{"compound": "SrPtCl6", "space_group": "R-3m", "method": "optB88-vdW", "remark": "doubtful", "electron effective mass m* [m₀]": 0.41}
{"compound": "AlCs2H5", "space_group": "No. 123", "method": "r2SCAN", "electron effective mass m* [m₀]": 0.60}
{"compound": "CsPdRbSi2", "space_group": "No. 156", "method": "HSE06", "electron effective mass m* [m₀]": 0.38}
{"compound": "SrLaAlO4", "space_group": "I4mm", "method": "r2SCAN", "electron effective mass m* [m₀]": 0.67}
{"compound": "SiI3At", "space_group": "Pmn21", "system": "at 2 GPa", "method": "HSE06+D3", "electron effective mass m* [m₀]": 0.66}
{"compound": "As2Bi4Se3", "space_group": "No. 164", "method": "LDA", "electron effective mass m* [m₀]": 0.09}
{"compound": "Au2HgS2Se2Si", "space_group": "No. 42", "method": "TASK", "electron effective mass m* [m₀]": 0.11}
{"compound": "MoW3S7Te", "space_group": "P3m1", "method": "vdW-DF2", "electron effective mass m* [m₀]": 0.47}
{"compound": "Mg2O8Sb2Sr", "space_group": "No. 147", "method": "r2SCAN", "electron effective mass m* [m₀]": 0.48}
{"compound": "MgPb4Te7Zn2", "space_group": "No. 44", "method": "PBEsol", "remark": "doubtful: the gap is so narrow that the bands may be inverted", "electron effective mass m* [m₀]": 1.04}
{"compound": "AsB4P2Sb", "space_group": "No. 6", "system": "+1.5% shear strain between [010] and [001]", "method": "r2SCAN", "electron effective mass m* [m₀]": 0.31}
{"compound": "BaCaSe3Zn", "space_group": "No. 1", "system": "P1 order with 67% unlike pairs", "method": "PBEsol", "remark": "doubtful", "electron effective mass m* [m₀]": 0.23}
{"compound": "B2Ge2H12N2", "space_group": "No. 14", "method": "HSE06", "electron effective mass m* [m₀]": 0.73}
{"compound": "K3SeO4F", "space_group": "I4/mcm", "system": "+0.75% shear strain between [100] and [001]", "method": "r2SCAN", "electron effective mass m* [m₀]": 0.67}
{"compound": "F8Ga2Hf", "space_group": "No. 12", "method": "HSE06", "electron effective mass m* [m₀]": 0.98}
{"compound": "MgSc2SiN4", "space_group": "I-42m", "system": "on the lattice of MgGa2SiN4", "method": "mBJ", "electron effective mass m* [m₀]": 0.91}
{"compound": "As3Ga4InP2", "space_group": "No. 44", "method": "LDA", "electron effective mass m* [m₀]": 0.03}
{"compound": "KAuCdS2", "space_group": "P2/c", "system": "+1% uniaxial strain along [100], other dimensions held", "method": "HSE06", "electron effective mass m* [m₀]": 0.41}
{"compound": "C3Ga3Lu", "space_group": "No. 9", "method": "AM05", "electron effective mass m* [m₀]": 0.56}
{"compound": "C32H22Br2O2", "space_group": "No. 2", "system": "at 2 GPa", "method": "HSE06+D3(BJ)", "remark": "doubtful", "electron effective mass m* [m₀]": 3.30}
{"compound": "AgSbSr2", "space_group": "No. 225", "method": "LMBJ", "remark": "doubtful: the gap is so narrow that the bands may be inverted", "electron effective mass m* [m₀]": 0.18}
{"compound": "Li3MoO3H3", "space_group": "R3", "method": "PBEsol", "remark": "doubtful", "electron effective mass m* [m₀]": 3.54}
{"compound": "CaCu2GeTe4", "space_group": "No. 121", "method": "r²SCAN-L", "remark": "doubtful", "electron effective mass m* [m₀]": 0.56}
{"compound": "2H-WSe2", "space_group": "P63/mmc", "system": "+3.38% shear strain between [11-20] and [1-100]", "method": "r2SCAN", "remark": "doubtful", "electron effective mass m* [m₀]": 0.52}